DFT results

Task: estimate the r2SCAN meta-GGA result for RhBa2O5 [#62].
Answer: formation energy -1.9 eV/atom

Task: estimate the r2SCAN+rVV10 result for SnAlAsO4 [#62].
Answer: formation energy -2.1 eV/atom

Q: What does r2SCAN+rVV10 give for HfAs [#225] (nonmagnetic calculation)?
A: The formation energy is -1.1 eV/atom.

Q: What does r2SCAN+rVV10 give for Pb3CdZn2O6(OH)6 [Pnc2]?
A: The formation energy is -1.2 eV/atom.

Task: estimate the r2SCAN+rVV10 result for ZrRhTe4 [#31].
Answer: formation energy -0.7 eV/atom

Q: What does r2SCAN meta-GGA give for Ba2SrFeN3 [P4/nmm]?
A: The formation energy is -0.5 eV/atom.

Q: What does r2SCAN+rVV10 give for AlMn3As3 [#20]?
A: The formation energy is -0.4 eV/atom.

Q: What does r2SCAN meta-GGA give for Cr12Ti12C5 [#216]?
A: The formation energy is -0.2 eV/atom.

Task: estimate the r2SCAN meta-GGA result for WInO4 [#12].
Answer: formation energy -2.1 eV/atom

Task: estimate the r2SCAN+rVV10 result for ZrRuP2 [C2/m].
Answer: formation energy -0.8 eV/atom

Task: estimate the r2SCAN+rVV10 result for Bi3Co [#164].
Answer: formation energy 0.1 eV/atom

Task: estimate the r2SCAN meta-GGA result for double perovskite RuYBa2O6.
Answer: formation energy -2.8 eV/atom